Calculated properties

* SiGe (P63/mmc): AM05 (remark: doubtful: it includes the strain energy of another functional's geometry) energy relative to the R-3m structure 263.1 meV/atom
* nickel dichloride (NiCl2) (Fm-3m): LDA (VWN) (remark: doubtful: it includes the strain energy of another functional's geometry) energy relative to the R-3m structure 538.0 meV/atom
* GaScN2 (Pna21): MACE-MPA-0 (machine-learned potential) energy relative to the R-3m structure -84.40 meV/atom
* silver bismuth disulfide (AgBiS2) (R-3m), initial space group P-3m1: PBEsol+D3(BJ) (remark: doubtful: it includes the strain energy of another functional's geometry) energy relative to the R-3m structure 0.27 meV/atom